Compound & System & Theory & Remark & Thermochemical threshold energy at 0 K [eV] \\
\hline
gas-phase dissociative ionization e⁻ + SiF4(NHMe2) → SiF4⁺ + HNMe2 + 2 e⁻ & - & PBE0-D3(BJ)//ωB97X-D3(BJ) & not checked against measurements & 15.48 \\
electron-induced heterolytic dissociation CHF$_{2}$OCH$_{3}$ → CHF$_{2}$O⁻ + CH$_{3}$⁺ in the gas phase & parent molecule: difluoromethyl methyl ether & B2GP-PLYP-D3(BJ)//ωB97X-D3(BJ) & not checked against measurements & 9.87 \\
Cl⁺ fragment ion production via e⁻ + CClI$_{2}$ → CI$_{2}$ + Cl⁺ + 2e⁻ in the gas phase & - & PBE0-D3(BJ)//ωB97X-D3(BJ) & not checked against measurements & 16.27 \\
the gas-phase dissociative ionization e⁻ + CF2Br2 → CFBr2 + F⁺ + 2 e⁻ & - & ωB97M-V//ωB97X-D3(BJ) & - & 22.33 \\